## cobalt at a Σ5 coincidence-site-lattice symmetric tilt boundary in fcc Ir, (310) plane and [001] tilt axis, Ir-site substitution, solute areal density 1.07 nm⁻²
DFT-PBEsol results
remark: the solute's site lies off the boundary plane; the functionals differ on the solute's moment
magnetic moment of the Co solute: 1.15 μB